First-principles data

formula; symmetry; system; theory; result
Zr2Ir; I4/mcm, No. 140; (101) face, 8.5 Å film; GGA-PBEsol; γ_surf 2.0 J/m²
MoNi; P4/nmm; (100) surface, 11.0 Å film; PET-OMat-S (machine-learned potential); γ_surf 2.4 J/m²
Bi4O4Cl3Br; Amm2, No. 38; -; HSE; computed minimum vertical band gap 3.446 eV
BiTaS4; Cm, No. 8; two-dimensional crystal, 4 layers; PBE+D3(BJ); electron work function 6.1 eV
In2Ga6P6AsSb; Cm; -; MACE-MPA-0 (machine-learned potential); incompressibility 68 GPa
BN; Fmm2, No. 42; two-dimensional crystal, 5 layers; HSE06@PBE; IP 6.7 eV
MoRu; P-6m2; (11-20) surface, 8.2 Å film; BLYP; density of states N(E) averaged over approximately EF ± 0.2 eV 0.971 states/eV per atom
ordered Na2S0.5Se0.5; P4/mmm, No. 123; (101) face, 3.8 Å film; GGA-PBEsol; electron affinity χ 1.8 eV